Calculated properties

Formula & Space group & Case & Functional & Remark & Result & lab value \\
\hline
Ba2P7Br & P21/m & - & r²SCAN & - & atomic volume 26.3 A^3/atom & - \\
Ga$_3$Fe$_7$ & C2/m & - & r²SCAN & - & atomic volume 12.4 A^3/atom & - \\
Mg$_3$SiO$_4$F$_2$ & Pnma & - & r²SCAN & - & magnetic moment 0.00 Bohr magnetons per atom & - \\
Fe2Pt & I41/amd & - & r²SCAN & - & formation energy per atom -0.22 eV/atom & - \\
Ga$_2$Mn$_3$O$_8$ & C2/m & - & r²SCAN & - & shear modulus of elasticity 64 GPa; elastic modulus 165 GPa & - \\
Cr$_2$Sr$_3$O$_7$ & I4/mmm & - & r²SCAN+U & - & compression modulus 150 GPa & - \\
chalcopyrite AlCuSe$_2$ & I-42d & - & HSE06 & - & formation energy per atom -0.81 eV/atom & - \\
Ba4AsBr5 & Immm & - & the RPA on formation and cohesion (on r²SCAN's orbitals) & - & atomisation energy per atom within the random phase approximation (RPA) 3.83 eV/atom; RPA formation energy -2.25 eV/atom & - \\
LiSCN & Pnma & (1 1 1) facet & r²SCAN+rVV10 & - & surface formation energy 0.23 J/m^2 & - \\
C$_4$HN$_5$ & P2$_1$/c & - & r²SCAN+D4 & - & lattice energy 105.0 kJ mol⁻¹ & - \\
Ir$_3$Fe$_5$ & Cmmm & - & r²SCAN & - & compression modulus 237 GPa & - \\
HfAs$_2$ & Pnma & - & r²SCAN+rVV10 & - & atomic volume 18.6 A^3/atom & - \\
Li$_2$MoP$_2$O$_8$ & P-3 & - & r²SCAN+U & - & atomic volume 11.5 A^3/atom & - \\
ZnBaP$_2$O$_7$ & P-1 & - & r²SCAN0 & - & theoretical lowest direct bandgap 7.76 eV; volumetric mass density 4.39 g/cm³; ΔE vs. competing phases -22 meV per atom & - \\
AlLiSeS & Pmm2 & - & HSE06 & - & theoretical band gap 3.18 eV & - \\
Re$_2$VO$_9$ & P4/ncc & - & r²SCAN+rVV10 & - & compression modulus 35 GPa & - \\
Ag$_2$CaGeSe$_4$ & P-42m & (0 0 1) facet & r²SCAN & may be polar & surface formation energy 0.73 J/m^2 & - \\
C15 HfW2 & Fd-3m & - & r²SCAN & - & compression modulus 231 GPa & - \\
Bi$_2$Ca$_4$O & I4/mmm & - & G₀W₀@HSE06 with spin-orbit coupling & - & E$_{inv}$ (G0W0, negative for inverted bands) 1.87 eV; G0W0 class margin 1.87 eV & - \\
GeS & Cmcm & - & r²SCAN+rVV10 & - & magnetic moment 0.00 Bohr magnetons per atom & - \\
P$_2$S$_3$ & C2/m & - & r²SCAN+rVV10 & - & atomic volume 20.2 A^3/atom & - \\
MnCu$_4$Se$_4$ & C2/m & - & r²SCAN & - & compression modulus 61 GPa & - \\
InCo$_4$Fe$_3$ & P4/mmm & - & r²SCAN & - & compression modulus 189 GPa & - \\
FeNa$_2$KO$_3$ & Pnma & - & r²SCAN+U & - & shear modulus of elasticity 32 GPa; elastic modulus 81 GPa & - \\
cubic double perovskite WMgBa$_2$O$_6$ & - & V$_{O}$ defect & r²SCAN, against HSE06's band edges & - & depth of the donor charge transition level from the CBM 0.30 eV; min(E$_T$ − E$_V$, E$_C$ − E$_T$) for the deepest defect level 1.03 eV & - \\
ZnF$_2$ & Pbcn & - & HSE06 & - & theoretical lowest direct bandgap 6.28 eV & ZnF2 (P42/mnm): band gap = 7.0 eV \\
Ti2NbSi & P42/n & double counting: fixed, bands: r2scan, kelvin: 600 & r²SCAN+DMFT at 600 K with a fixed double counting, paramagnetic & - & DMFT-calculated electronic gap of the paramagnet 0.0 eV; DMFT quasiparticle mass enhancement m*/m$_b$ 1.10; γ$_{DMFT}$ per f.u. 7.7 mJ/(mol K²); largest dynamically screened local magnetic moment along a single axis in the paramagnetic phase (DMFT) 0.10 μB; max. local √⟨m_z²⟩ (DMFT) 1.74 μB & - \\
ordered TiIn$_{0.8}$Al$_{0.2}$ & P4/mmm & double counting: fixed, bands: r2scan, kelvin: 600 & r²SCAN+DMFT at 600 K with a fixed double counting & - & spectral weight on magnetic ions normalised to the total at the poorer edge of the DMFT energy gap, assigned 0 if there is no gap or a broad band sets it 0.00 % & - \\
PdFeSr$_2$O$_6$ & R-3 & - & r²SCAN & - & atomic volume 11.8 A^3/atom & - \\
ErPdGa$_{2}$ & Cmcm & - & r²SCAN & - & volumetric mass density 9.57 g/cm³; ΔE vs. competing phases -35 meV per atom; DOS(E$_F$) 0.36 per eV per atom & - \\
V$_3$GaO$_9$ & C2/c & - & r²SCAN+U+rVV10, harmonic & - & softest zone-centre optic mode frequency (r²SCAN+U, negative when imaginary) 27 cm-1; ω$_{max}$(Γ) (r2SCAN+U, no LO-TO splitting) 1043 cm-1; minimum phonon frequency over cell-doubling q-points calculated with r2SCAN+U (negative values indicate imaginary modes) -16 cm-1; frequency of the most unstable phonon mode from r²SCAN+U (negative, or 0 if all modes are stable) -31 cm-1; maximum phonon frequency ω$_{max}$ calculated with r²SCAN+U 1056 cm-1 & - \\
Al$_3$Sr$_3$N$_5$ & P-1 & - & HSE06 & - & theoretical lowest direct bandgap 3.55 eV; theoretical band gap with SOC 3.34 eV & - \\